DFT results

We ran rev-vdW-DF2 on SiF₃I on ZrSi₂(021) (axes c < a < b), Si termination and found that its change in zero-point vibrational energy (ZPVE) upon adsorption is 0.01 eV, its net charge of the adsorbed species by Bader analysis is -0.09 e, its ΔΦ_ads at an area of 0.92 nm² per adsorbate is -0.05 eV and its highest harmonic wavenumber of the adsorbate is 938 1/cm.

When cyclo[CH2CH2CH2CH2CH2CH2CH2CH2] adsorbed on Rh(100) is calculated with rev-vdW-DF2, the change in zero-point vibrational energy (ZPVE) upon adsorption is -0.09 eV, the net charge of the adsorbed species by Bader analysis is 0.04 e, the ΔΦ_ads at an area of 1.16 nm² per adsorbate is -0.83 eV and the highest harmonic wavenumber of the adsorbate is 2959 1/cm.

When CH3OH adsorbed on Al/Cu-terminated θ-CuAl2(101) is calculated with rev-vdW-DF2, the change in zero-point vibrational energy (ZPVE) upon adsorption is 0.03 eV, the net charge of the adsorbed species by Bader analysis is -0.17 e, the ΔΦ_ads at an area of 1.41 nm² per adsorbate is -0.52 eV and the highest harmonic wavenumber of the adsorbate is 3114 1/cm.

When SiH₃CH₃* on TiSi₂(131) (C54 phase, Si/Ti termination, cell with a < b < c) is calculated with rev-vdW-DF2, the change in zero-point vibrational energy (ZPVE) upon adsorption is 0 eV, the net charge of the adsorbed species by Bader analysis is -0.51 e, the ΔΦ_ads at an area of 1.11 nm² per adsorbate is -0.01 eV and the highest harmonic wavenumber of the adsorbate is 3021 1/cm.

We ran rev-vdW-DF2 on Al(Me-amd)Cl2 adsorbed on Al/Cu-terminated η2-CuAl(001) (axes b < c < a) (Me-amd: N,N'-dimethylacetamidinate) and found that its change in zero-point vibrational energy (ZPVE) upon adsorption is 0.05 eV, its net charge of the adsorbed species by Bader analysis is -0.47 e, its ΔΦ_ads at an area of 1.23 nm² per adsorbate is -0.81 eV and its highest harmonic wavenumber of the adsorbate is 3076 1/cm.